Calculated properties

the aqueous cleavage of the In-O bond of In(OH)F(H2O)-OIn(OH)2(H2O) (a cluster model of In2O3) by water, 3 further explicit waters, in pure water, hydrolysis; ωB97M-V/SMD//B3LYP-D4 (remark: this method missed its lab check; includes the metal's uptake of water; the metal may hold too few waters; forms with a further bridge, which can be much lower, were left out); electronic energy of the In–O bond-breaking TS with respect to the isolated reactants -83.5 kJ mol⁻¹
aqueous cleavage of the Ti-N bond of Ti(OH)3-NHTi(OH)3 (a cluster model of the oxidised surface of a nitride of Ti) by water (helped by NH3), hydrolysis reaction, 3 additional explicit waters, etchant concentration 1 mol/L; ωB97M-V/SMD//B3LYP-D4 (remark: this method missed its lab check; includes the metal's uptake of water; the metal may hold too few waters; forms with a further bridge, which can be much lower, were left out); electronic energy of the Ti–N bond-breaking TS with respect to the isolated reactants -87.4 kJ mol⁻¹
oxidation of the Si–H bond in the silicon cluster model SiH(SiH3)2–H by aqueous HOCl, 3 extra explicit waters, c(etchant) = 1 mol/L, oxidation in one step; ωB97M-V/SMD//B3LYP-D4 (remark: this method missed its lab check); electronic energy of the transition state relative to the separated reactants (Si-O forms, H-O forms, Si-H breaks, O-Cl breaks and H transfer) 95.7 kJ/mol
aqueous cleavage of the Hf-O bond of Hf(OH)3-OTi(OH)3 (a cluster model of doped or mixed HfO2) by acid hydrolysis with H3O⁺, hydrolysis reaction, 3 additional explicit waters, etchant concentration 1 mol/L; ωB97M-V/SMD//B3LYP-D4 (remark: this method missed its lab check; includes the metal's uptake of water; the metal may hold too few waters; forms with a further bridge, which can be much lower, were left out); electronic energy of the Hf–O bond-breaking TS with respect to the isolated reactants -102.3 kJ mol⁻¹